At the r2SCAN with HSE06 band edges level, Cu_Zr in tetragonal zirconium dioxide (each chemical potential set to the energy per atom of the pure element) (remark: not checked against measurements) shows a formation energy with the Fermi level at midgap of 9.62 eV and a lowest-formation-energy charge state at midgap of -2 e. At the HSE level, O_C in 3C-silicon carbide (each chemical potential set to the energy per atom of the pure element) (remark: not checked against measurements) shows a formation energy with the Fermi level at midgap of -2.05 eV, a lowest-formation-energy charge state at midgap of 2 e, a defect formation energy of the +2 charge state for E_F at the valence band edge of -4.28 eV, a defect formation energy of the +1 charge state for E_F at the valence band edge of -2.43 eV and a defect formation energy of the 0 charge state for E_F at the valence band edge of -0.25 eV. At the rev-vdW-DF2 with HSE06 band edges level, Cr_Ga in gallium(III) arsenide (each chemical potential set to the energy per atom of the pure element) (remark: not checked against measurements) shows a formation energy with the Fermi level at midgap of 1.79 eV and a lowest-formation-energy charge state at midgap of 0.00 e. At the rev-vdW-DF2 with HSE06 band edges level, Sc_Al in CuAu-I Ga0.5Al0.5As (atomically ordered alloy, each species in equilibrium with its pure elemental phase) (remark: not checked against measurements) shows a formation energy with the Fermi level at midgap of -0.11 eV and a lowest-formation-energy charge state at midgap of 0.00 e. According to r2SCAN with HSE06 band edges, F_i in hexagonal lanthana (space group P-3m1, No. 164) (each chemical potential set to the energy per atom of the pure element) (remark: a lower state may be missing; not checked against measurements) has a formation energy with the Fermi level at midgap of -3.45 eV and a lowest-formation-energy charge state at midgap of -1 e. According to HSE, Si_Te in paratellurite (tellurium dioxide) (each chemical potential set to the energy per atom of the pure element) (remark: not checked against measurements) has a formation energy with the Fermi level at midgap of -4.20 eV, a lowest-formation-energy charge state at midgap of 0.00 e, a defect formation energy of the 0 charge state for E_F at the valence band edge of -4.20 eV and a defect formation energy of the -2 charge state for E_F at the valence band edge of 2.11 eV. According to r2SCAN+rVV10 with HSE06 band edges, interstitial Cl in As2Se3 (space group C2/m) (with the pure elements as reservoirs) (remark: a lower state may be missing; not converged with the cell's size; not checked against measurements) has a formation energy with the Fermi level at midgap of 0.90 eV and a lowest-formation-energy charge state at midgap of 1 e. According to HSE, Ru_i in ordered In0.75Al0.25As (space group P-43m, No. 215) (atomically ordered alloy, each species in equilibrium with its pure elemental phase) (remark: a lower state may be missing; a hybrid suits this metal reservoir poorly; not checked against measurements) has a formation energy with the Fermi level at midgap of 2.29 eV, a lowest-formation-energy charge state at midgap of 1 e, a defect formation energy of the +2 charge state for E_F at the valence band edge of 1.48 eV, a defect formation energy of the +1 charge state for E_F at the valence band edge of 1.78 eV and a defect formation energy of the 0 charge state for E_F at the valence band edge of 2.45 eV. At the HSE level, a vanadium interstitial in silicon (each chemical potential set to the energy per atom of the pure element) (remark: a lower state may be missing; a hybrid suits this metal reservoir poorly; not checked against measurements) shows a formation energy with the Fermi level at midgap of 1.10 eV, a lowest-formation-energy charge state at midgap of 1 e, a defect formation energy of the +2 charge state for E_F at the valence band edge of 0.11 eV, a defect formation energy of the +1 charge state for E_F at the valence band edge of 0.53 eV and a defect formation energy of the 0 charge state for E_F at the valence band edge of 1.58 eV. At the rev-vdW-DF2 with HSE06 band edges level, Y on Ta's site in B-Ta2O5 (space group C2/c) (with the pure elements as reservoirs) (remark: not checked against measurements) shows a formation energy with the Fermi level at midgap of 1.02 eV and a lowest-formation-energy charge state at midgap of -2 e. According to r2SCAN with HSE06 band edges, C_Ga in ordered Ga0.125Al0.875N (space group Cm, No. 8) (atomically ordered alloy, each species in equilibrium with its pure elemental phase) (remark: not checked against measurements) has a formation energy with the Fermi level at midgap of 5.01 eV and a lowest-formation-energy charge state at midgap of 1 e. According to r2SCAN with HSE06 band edges, C_Ta in ferroelectric lithium tantalate (space group R3c, No. 161) (each chemical potential set to the energy per atom of the pure element) (remark: not checked against measurements) has a formation energy with the Fermi level at midgap of 8.21 eV and a lowest-formation-energy charge state at midgap of -1 e.